[HSE06@PBE] trigonal Mo₂W₂S₇Te (#156), neutral W vacancy (V_{W}) (site 1 of 2), 36-atom cell: calculated width of the largest electronic gap close to E_F = 0.871 eV, calculated occupied-unoccupied gap = 0.871 eV
[r2SCAN meta-GGA] tetragonal RbCsClI (#99), neutral Cl on the I site (Cl_{I}), 32-atom cell: calculated width of the largest electronic gap close to E_F = 4.568 eV, calculated occupied-unoccupied gap = 4.568 eV
[HSE06@PBE] thallium indium sulfide-II, neutral In on the Tl site (In_{Tl}), 28-atom cell: calculated width of the largest electronic gap close to E_F = 0.929 eV, calculated occupied-unoccupied gap = 0.929 eV; vs measured: undoped TlInS2 (C2/c): band gap 2.2 eV (indirect)
[GGA-PBE] pyrochlore cadmium pyrotantalate, neutral O vacancy (V_{O}) (4-fold site), 44-atom cell: calculated width of the largest electronic gap close to E_F = 0.989 eV, calculated occupied-unoccupied gap = 0.989 eV; vs measured: undoped Cd2Ta2O7 (Fd-3m): band gap 3.35 eV